formula & system & theory & remark & result \\
\hline
W(110) (clean surface) & reaction [C4H9N]H* + Hf(NMe2)4 → [C4H9N]Hf(NMe2)3* + HNMe2 (Hf(NMe2)4 = tetrakis(dimethylamido)hafnium) at a full inhibitor layer of butylamine (bound by BuNH2 → C4H10N* + ½ H2; 6.1 per nm²), less one molecule per cell,, 1.48 nm² periodic slab model & r2SCAN+rVV10 & not checked against measurements; from a constrained structure, not a true saddle & ΔE$_{TS}$ (vs. separated reactants) 6.33 eV; reaction barrier from the adsorbed state 6.97 eV \\
gas-phase silylation MoH2Cp2 + SiH4 → MoH2(SiH3)Cp + CpH & - & ωB97M-V//ωB97X-D3(BJ) & not checked against measurements & ΔH$_{rxn}$ at 298 K 247.3 kJ/mol; Gibbs free energy of reaction at 100 °C and 1 bar 220.3 kJ/mol; Gibbs free energy of reaction at 200 °C and 1 bar 212.9 kJ/mol; Gibbs free energy of reaction at 300 °C and 1 bar 205.5 kJ/mol; Gibbs free energy of reaction at 400 °C and 1 bar 198.1 kJ/mol \\
slab of Si(110) whose top-layer atoms are each capped with one H & etch step (*Si)(*SiH)2SiH + HF(g) + H2O(g) → (*Si)(*SiH)2SiF + H2(g) + H2O(g) (HF replacing H, with H2O as the proton's relay), lateral cell size: 1.25 nm² & r2SCAN+rVV10 & - & ZPE(TS) − ZPE(adsorbed reactant) -0.04 eV; ZPE correction to the transition-state energy relative to the separated reactants 0.10 eV; ZPVE correction to ΔE$_{coads}$ of the two molecules in the pre-reaction state 0.14 eV; zero-point energy correction to the reaction energy from separated reactants to separated products -0.12 eV \\
otherwise hydrogen-covered (11-20) face of 4H-SiC & cell's unreacted Si-H bonds (4, held in place) around the step SiH4(g) → SiH3* + H* (at two bonded surface atoms (bare Si and bare C)), slab model with a cell area of 1.1 nm² & PBEsol Born charges & not checked against measurements; rough, from few k-points & ΣI_IR of their stretches (before the step, E ∥ surface normal) 90 km/mol \\
hydroxylated m-ZrO$_2$(-111), bridging OH coverage 4.5 nm⁻² & reaction [C4H11O3P]* + Ru(tmm)(CO)3 → [C4H11O3P]Ru(tmm)(CO)2* + CO (Ru(tmm)(CO)3 = tricarbonyl(trimethylenemethane)ruthenium) at a full inhibitor layer of butylphosphonic acid (bound by BuPO3H2 + OH* → PC4H10O3* + H2O; 4.5 per nm²), 1.33 nm² periodic slab model & r2SCAN+rVV10 & an unconfirmed saddle; the reference layer relaxed to a lower form & atoms-in-molecules (AIM) charge of the reacting O atom at the transition state -1.44 e; atoms-in-molecules (AIM) charge of the reacting Ru atom at the transition state 0.83 e; atoms-in-molecules (AIM) charge of the reacting C atom at the transition state 1.19 e \\
a-InGaZnO (In:Ga:Zn = 1:3:2) & Ga atom (neighbours O at 1.88, 1.92, 1.93 and 1.96 Å; nearest metal Ga at 2.87 Å; 1.7 Å from the defect) at an O vacancy (charge +1; the missing O was bonded to 2 Ga and 1 Zn; nearest metals Ga at 1.7 Å, Ga at 1.7 Å, Zn at 2.6 Å, Ga at 3.3 Å and Zn at 3.5 Å) & DFT-r2SCAN & not checked against measurements; a learned potential made the glass; this method's Ga and In couplings were 30 to 70% too small in two measured radicals; the isotropic part lacks core polarization; this form is never the stable one in HSE06 & isotropic hyperfine parameter for ⁶⁹Ga 329 MHz; smallest-magnitude principal value of the ⁶⁹Ga hyperfine tensor 308 MHz; ⁶⁹Ga HFC tensor principal value of intermediate magnitude 312 MHz; ⁶⁹Ga HFC tensor principal value of greatest magnitude 367 MHz \\
oxygen adatom layer on the Al$_3$Sc(111) surface exposing both aluminum and scandium & periodic surface cell of 1.16 square nanometres & optB88-vdW//rev-vdW-DF2 & not checked against measurements & E$_f$ per adsorbate at 0.9 nm⁻² (average, referenced to O$_2$(g)) -4.75 eV; E$_f$ per adsorbate at 13.8 nm⁻² (average, referenced to O$_2$(g)) -4.93 eV \\
fluorosilicate glass (SiOF) with 7% F (modelled as Si36F8O68) & reaction Si-O + HF → Si-F + H-O of one molecule with one Si-O bond, at the bond with the lowest transition state found & r2SCAN on r2SCAN+rVV10 geometries & barely checked against measurements; the glass is a bond-switching model; probably about 0.2 eV too low, to judge by coupled cluster on molecules; the attacked bond doesn't fully break & E$_{TS}$ − E(lowest state of the molecule beside the bond) 1.01 eV \\
extra ruthenium atom in fluorosilicate glass (SiOF) with F content of 7% & charge state +1, E$_F$ at midgap, averaged over the lowest-energy site of each cell & r2SCAN+rVV10 on r2SCAN geometries & not checked against measurements; the glass is a bond-switching model & formation energy in the Ru-rich limit (bulk Ru reference) 4.68 eV; solution energy relative to a free Ru atom -1.99 eV \\
the gas-phase dissociative ionization e⁻ + Co(CO)4 → Co(CO)3 + CO⁺ + 2 e⁻ & - & ωB97M-V//ωB97X-D3(BJ) & not checked against measurements & reaction threshold energy from thermochemistry at 0 K 15.28 eV \\
amorphous InGaZnO4 (cooled at 270 K/ps) & In atom (bonded to 7 O at 2.14 to 2.36 Å), defect-free, quenched sample 4 & DFT-r2SCAN & such values missed their lab check, which had only other elements; a learned potential made the glass; the sign means little, as η is near 1 & ¹¹⁵In NQCC (C_Q) 104 MHz; asymmetry η$_Q$ of the quadrupole coupling tensor 0.94 \\
gas-phase ligand-exchange reaction GeCl$_4$ + AlH$_3$ → GeHCl$_3$ + AlH$_2$Cl & - & PBE0-D3(BJ)//ωB97X-D3(BJ) & not checked against measurements; part of the path wasn't followed, so the barrier may be higher & activation enthalpy ΔH‡ at 298 K relative to separated reactants (singlet pathway) -17.5 kJ/mol \\
TiO$_2$ with a rutile-type crystal structure & (110) film strained 50% of the way to the lattice of SnO2, space group Ima2 & DFT (LDA) & not checked against measurements; its symmetry isn't settled & deformation energy vs. the unstressed lattice 105.3 meV per formula unit; ⟨σ$_∥$⟩ (tension positive) 13.1 GPa; in-plane strain imposed via the basal lattice parameter (positive = tensile) 1.90 %; strain applied to the film plane via the c lattice parameter (tension positive) 4.67 % \\
gas-phase reaction BiH2(OtBu) → BiH + tBuOH & - & ωB97M(2)//PBE0-D3(BJ) & not checked against measurements; spin-orbit coupling is treated only roughly & enthalpy of reaction at 298 K -1.0 kJ/mol \\
oxygen interstitial (O_i) in a-In-Ga-Zn-O with In:Ga:Zn = 4:1:1 & where at net charge 0 the defect is a peroxide dumbbell, its two O ends bound to In at 2.10/2.37 Å and 2.23/2.28 Å respectively & HISS & a learned potential made the glass; not checked against measurements, and a related check on crystals missed; a single hole may be bound too weakly; one site in one model; a lower form of another sort isn't counted & effective Hubbard correlation energy U of the defect -1.10 eV \\
Ge–Pt pair (neutral atoms, isolated) & lowest state found, E(AB) − E(A) − E(B) & scalar-relativistic CCSD(T) & not checked against measurements; lacks spin-orbit coupling, which matters here & E$_{int}$ at R = 1.6 Å 5.719 eV; E$_{int}$ at R = 1.8 Å -1.975 eV; E$_{int}$ at R = 2 Å -4.546 eV \\